DFT results

A (010)-oriented surface of HfZrO4 (hafnium zirconate) (space group P21/m, #11) (thickness t = 5.4 Å) was studied in DFT (PBEsol), where its E_surf equals 1.7 J m-2.

a (010)-oriented Pt2NiCd surface (space group C2/m, #12) (thickness t = 6.9 Å) was studied in PET-OMat-S (machine-learned potential), where its E_surf equals 1.5 J m-2.

Within DFT (r2SCAN), a (0001)-oriented Tl6TeO6 surface (space group R-3, #148) (thickness t = 11.2 Å) (remark: doubtful: it includes the strain energy of another functional's geometry) is found to have an E_surf of 0.2 J m-2.

a (10-10)-oriented NiAs-type AuSn surface (thickness t = 7.5 Å) was studied in DFT (PBE) (remark: doubtful: it includes the strain energy of another functional's geometry), where its E_surf equals 0.6 J m-2.

Within DFT (PBE), a (11-20)-oriented RuMo surface (space group R-3m, #166) (thickness t = 6.9 Å) is found to have an E_surf of 2.5 J m-2.

A (110)-oriented surface of NbN (niobium(III) nitride) (space group I41md, #109) (thickness t = 4.1 Å) was studied in PW91 (remark: doubtful: it includes the strain energy of another functional's geometry), where its E_surf equals 2.6 J m-2.

Within MACE-MPA-0 (machine-learned potential), a (110)-oriented VMnB8 surface (space group P2/m, #10) (thickness t = 4.9 Å) is found to have an E_surf of 2.0 J m-2.

Within DFT (PBEsol), a (100)-oriented δ-NbNi3 surface (thickness t = 8.4 Å) is found to have an E_surf of 2.5 J m-2.

A (10-10)-oriented surface of SiC (carborundum) (space group P63/mmc, #194) (thickness t = 9.9 Å) was studied in non-SCC DFTB (tight binding), where its E_surf equals 1.4 J m-2. In the lab, SiC (phase not stated) shows a mean surface energy of 2.8 J/m² (ceramic).

Within PET-OMat-S (machine-learned potential), the (001) surface of RuNiGeSi (space group P21) (9.4 Å film) is found to have an E_surf of 1.5 J m-2.

a (101)-oriented CoNiSi4 surface (space group P4/mmm, #123) (thickness t = 12.3 Å) was studied in DFT (PBE) (remark: doubtful: it includes the strain energy of another functional's geometry), where its E_surf equals 1.3 J m-2.

A (100)-oriented surface of LaTe2 (lanthanum ditelluride) (space group Pma2, #28) (thickness t = 11.3 Å) was studied in MACE-MPA-0 (machine-learned potential) (remark: doubtful), where its E_surf equals 0.6 J m-2.

The (010) surface of HfZrTiN3 (space group Imm2) (4.4 Å film) was studied in DFT (PBEsol), where its E_surf equals 1.6 J m-2.

Within PET-OMAD-S (machine-learned potential), a (110)-oriented WMoSi4 surface (space group Cmme, #67) (thickness t = 3.9 Å) is found to have an E_surf of 2.8 J m-2.

a (11-20)-oriented CoAg surface (space group P-6m2, #187) (thickness t = 5.4 Å) was studied in DFT (PBE), where its E_surf equals 1.0 J m-2.

Within PET-MAD-S 1.6+D3(BJ) (machine-learned potential), a (010)-oriented orthorhombic silver indium disulfide surface (thickness t = 12.3 Å) is found to have an E_surf of 0.5 J m-2.

a (001)-oriented HfTiSi4 surface (space group P2/c, #13) (thickness t = 4.2 Å) was studied in DFT (PBE) (remark: doubtful: it includes the strain energy of another functional's geometry), where its E_surf equals 1.9 J m-2.

Within PET-OMat-S (machine-learned potential), a (100)-oriented SrZnPF surface (space group P4/nmm, #129) (thickness t = 6.1 Å) is found to have an E_surf of 0.7 J m-2.

Within MACE-MPA-0+D3(BJ) (machine-learned potential), a (11-20)-oriented wurtzite aluminium arsenide surface (space group P63mc, #186) (thickness t = 10.0 Å) is found to have an E_surf of 0.8 J m-2.

Within DFT (PBE), the (11-20) surface of PtAuSn2 (space group P-3m1) (8.6 Å film) is found to have an E_surf of 0.8 J m-2.

The (11-20) surface of In2GaAlN4 (space group R3m) (6.7 Å film) was studied in DFT (PBEsol), where its E_surf equals 1.5 J m-2.

Within DFT (PBE), a (11-20)-oriented WC-type tungsten mononitride surface (thickness t = 7.2 Å) is found to have an E_surf of 1.8 J m-2.

The (10-10) surface of MgTe (space group P63mc) (3.9 Å film) was studied in DFT (PBEsol), where its E_surf equals 0.3 J m-2.

Within SevenNet-0 (machine-learned potential), a (110)-oriented B2 PdAl surface (thickness t = 6.5 Å) is found to have an E_surf of 1.0 J m-2.